DFT results

compound; symmetry; method; volume [Å³/atom]
TaNbO₅; Pmc2₁, orthorhombic; PET-OMat-S (machine-learned potential); 18